Sr2SnS5 [P21212] by r²SCAN → electron mass (along a) 0.32 m_e, electron mass (along c) 0.39 m_e, electron mass (along b) 0.60 m_e
BiSb₃Te₆ [P2₁/m] by r²SCAN+rVV10 → electron mass (along b) 0.22 m_e, electron mass (at 8° from [101]) 0.30 m_e, electron mass (at 12° from [10−1]) 0.54 m_e
FrRbSe₃V [C2/m] by r²SCAN+rVV10 → electron mass (at 17° from the normal to the bc plane) 2.5 m_e, electron mass (at 17° from c) 6.8 m_e, electron mass (along b) 12 m_e
delafossite CuTaN2 [R-3m] by r²SCAN → electron mass (in the ab plane) 0.39 m_e, electron mass (along c) 0.49 m_e
Li2PbGeCl6 [R3] by r²SCAN+rVV10 → electron mass (in the ab plane) 1.4 m_e, electron mass (along c) 1.3 m_e
MgV4O10 [P-1] by r²SCAN+U → electron mass (at 7° from [10−1]) 5.6 m_e, electron mass (at 6° from [101]) 16 m_e
F₆PdYb [R3̄] by r²SCAN → electron mass (in the ab plane) 11 m_e, electron mass (along c) 8.6 m_e
ZnFe2(SeO3)4 [Pc] by r²SCAN+U → electron mass (along a) 35 m_e, electron mass (along b) 38 m_e
C4H10N4Na2O7 [P-1] by r²SCAN+rVV10 → electron mass (at 9° from a) 4.9 m_e, electron mass (at 21° from [111]) 23 m_e
Al₄EuS₇ [Pmn2₁] by r²SCAN → electron mass (along a) 0.31 m_e, electron mass (along c) 0.94 m_e, electron mass (along b) 1.7 m_e
CaZrO3 [Pnma] by r²SCAN → electron mass (along a) 2.4 m_e, electron mass (along c) 5.0 m_e, electron mass (along b) 5.4 m_e
C₁₄H₉Cl₂NO [P2₁] by r²SCAN+rVV10 → electron mass (at 16° from [101]) 3.3 m_e, electron mass (along b) 6.0 m_e, electron mass (at 8° from [10−1]) 6.3 m_e
AlGaMgTe₄ [I4̄] by r²SCAN+rVV10 → electron mass (in the ab plane) 0.54 m_e, electron mass (along c) 0.45 m_e
Bi₂OS₂ [C2/m] by r²SCAN+rVV10 → electron mass (along a) 0.12 m_e, electron mass (along b) 0.93 m_e, electron mass (normal to the ab plane) 5.0 m_e
BaNiPuS₄ [P1̄] by r²SCAN → electron mass (at 4° from b) 2.3 m_e, electron mass (at 7° from the normal to the ab plane) 11 m_e, electron mass (at 7° from the normal to the bc plane) 23 m_e
C₁₀H₁₂N₂O₅ [P2₁] by r²SCAN+rVV10 → electron mass (at 2° from a) 4.1 m_e, electron mass (along b) 4.6 m_e, electron mass (at 2° from the normal to the ab plane) 39 m_e
CaO₆TeTi [P3̄1c] by r²SCAN → electron mass (in the ab plane) 0.91 m_e, electron mass (along c) 8.8 m_e
PSr [P6̄2m] by r²SCAN+rVV10 → electron mass (in the ab plane) 1.1 m_e, electron mass (along c) 0.14 m_e
F₄MgMn [P2₁/c] by r²SCAN+U → electron mass (at 5° from [101]) 0.54 m_e, electron mass (along b) 0.56 m_e, electron mass (at 5° from [10−1]) 0.57 m_e
AgAsO3 [C2/c] by r²SCAN → electron mass (at 29° from the normal to the ab plane) 0.33 m_e, electron mass (along b) 0.41 m_e, electron mass (at 6° from [10−1]) 0.45 m_e
Ba₂In₂Se₅ [Pbca] by r²SCAN+rVV10 → electron mass (along a) 0.27 m_e, electron mass (along b) 0.29 m_e, electron mass (along c) 0.34 m_e
CrO₃V [P1] by r²SCAN+U → electron mass (along a) 7.0 m_e, electron mass (at 2° from c) 38 m_e
CuMnV4O12 [C2] by r²SCAN+U → electron mass (along b) 2.7 m_e, electron mass (at 2° from the normal to the bc plane) 7.0 m_e, electron mass (at 2° from c) 9.9 m_e
Ba3Cr2SbO9 [Ama2] by r²SCAN+U → electron mass (along c) 4.4 m_e, electron mass (along b) 6.1 m_e
Cl₈KTl₂W [P2/m] by r²SCAN+U+rVV10 → electron mass (at 7° from a) 1.3 m_e, electron mass (at 7° from the normal to the ab plane) 4.8 m_e, electron mass (along b) 6.0 m_e
Ag2Cr3TaS8 [Pmna] by r²SCAN → electron mass (along b) 0.47 m_e, electron mass (along a) 0.64 m_e, electron mass (along c) 1.9 m_e
K5AmO6 [C2/m] by r²SCAN → electron mass (at 6° from the normal to the ab plane) 20 m_e
Be₂MgO₆Te [C2/c] by r²SCAN → electron mass (at 9° from the normal to the bc plane) 0.47 m_e, electron mass (along b) 0.51 m_e, electron mass (at 9° from c) 0.63 m_e
C₄H₁₀INO [P2₁/c] by r²SCAN+rVV10 → electron mass (at 3° from the normal to the ab plane) 0.57 m_e, electron mass (along b) 0.95 m_e, electron mass (at 3° from a) 2.6 m_e
CsPd₂Te₃ [P3̄m1] by r²SCAN+rVV10 → electron mass (in the ab plane) 0.30 m_e, electron mass (along c) 6.8 m_e
Ba₂Cl₈MnTl [P1̄] by r²SCAN+U+rVV10 → electron mass (at 20° from [01−1]) 16 m_e, electron mass (at 15° from a) 23 m_e, electron mass (at 14° from [011]) 31 m_e
CsPm(SeO4)2 [P-3] by r²SCAN → electron mass (in the ab plane) 0.60 m_e, electron mass (along c) 0.70 m_e